formula	space group	functional	result
orthorhombic ordered Hg0.5Mg0.25Zn0.25Se	Ama2	HSE06 hybrid DFT	volumetric mass density 6.206 g cm⁻³; nearest-neighbor distance averaged over all atoms 2.537 Å; a-axis length 8.508 Å; b-axis length 8.474 Å; unit-cell parameter c 11.98 Å
Sn2C5Si	Pmm2	r2SCAN meta-GGA	volumetric mass density 5.178 g cm⁻³; nearest-neighbor distance averaged over all atoms 1.765 Å; a-axis length 2.630 Å; b-axis length 3.136 Å; unit-cell parameter c 12.66 Å; average C-site bond length (4 nearest neighbors) 1.879 Å
monoclinic Cl7 F1 Ge2 Hf1	Cm	r2SCAN+rVV10	volumetric mass density 3.526 g cm⁻³; nearest-neighbor distance averaged over all atoms 2.309 Å; a-axis length 11.18 Å; b-axis length 8.751 Å; unit-cell parameter c 5.997 Å; cell angle beta (conventional cell) 108.5 deg
tetragonal Ag1 Al3 Cd4	P4/mmm	r2SCAN meta-GGA	volumetric mass density 6.896 g cm⁻³; nearest-neighbor distance averaged over all atoms 2.983 Å; a-axis length 2.983 Å; unit-cell parameter c 17.28 Å; average Cd-site bond length (12 nearest neighbors) 3.007 Å